We ran rev-vdW-DF2 on Cr₂NbSSe₅ in Cm, monoclinic (+0.5% uniaxial strain along [010]) and found that its magnetic moment per atom is 0.55 μ_B/atom. When Au₅Cr₃ in Cmmm, orthorhombic is calculated with MS1 (remark: not the ground state), the magnetic moment per atom is 1.59 μ_B/atom. We ran HSE06 on ordered MnCoPdGa₀.₅Al₀.₅ in P4̄m2, tetragonal and found that its magnetic moment per atom is 1.41 μ_B/atom. We ran PBEsol on Co₈NiPd₂ in C2/m, monoclinic and found that its magnetic moment per atom is 1.35 μ_B/atom. We ran HSE06 on CoCrPt₆ in P4mm, tetragonal (-1% biaxial strain in the (001) plane) and found that its magnetic moment per atom is 0.00 μ_B/atom. We ran TASK on Fe₇Pd₅Pt₂ in P4/mmm, tetragonal (on the lattice of Fe7Pt2Ni5) and found that its magnetic moment per atom is 1.71 μ_B/atom. We ran HSE06 on MnNi14Sn in P4/mmm and found that its magnetic moment per atom is 0.89 μ_B/atom. When beta-O in R3̄m, rhombohedral (+2% biaxial strain in the (0001) plane) is calculated with TM, the magnetic moment per atom is 1.00 μ_B/atom.